Simulation summary

crystal & symmetry & system & functional & remark & Ea,eff for V_Sc-mediated diffusion along [001] at 300 °C (formation + migration) [eV] & Ea,eff for V_Si-mediated diffusion along [001] at 300 °C (formation + migration) [eV] & Q_eff ∥ c (300 °C, Sc antisite-vacancy pair, formation + migration) [eV] & Q_eff for c-axis diffusion via divacancies at 300 °C, E_f + Em [eV] & effective activation energy of Sc interstitial diffusion along the c axis at 300 °C (formation + migration) [eV] & effective activation energy of Si interstitial diffusion along the c axis at 300 °C (formation + migration) [eV] \\
\hline
ScSi & Cmcm & Sc excess of 0.2 at.% & r2SCAN + dilute-defect thermodynamics & this method missed its lab check on diffusion in compounds & 6.03 & 1.14 & 1.95 & 4.80 & 4.97 & 6.31 \\